Computed values

Formula  Symmetry  System  Theory  Result
O3PSc  R3m  -  r2SCAN meta-GGA  volume 14 Å³ per atom
BaRh2B2  I4/mmm  -  PBEsol+DMFT  maximum dynamically screened moment of a d shell in the paramagnetic state 0.000 μ_B; max. instantaneous d moment 1.217 μ_B; m*/m_band 1.031
Nb2CrMo3  R-3m  -  HSE12s  volume 16 Å³ per atom
Hg2MgS5Zn2  R3m  neutral magnesium on the zinc site (MgZn) (site 2 of 2), 30-atom cell, from the pure elements  SevenNet-l3i5+D3(BJ) (machine-learned potential)  energy of formation -1.3 eV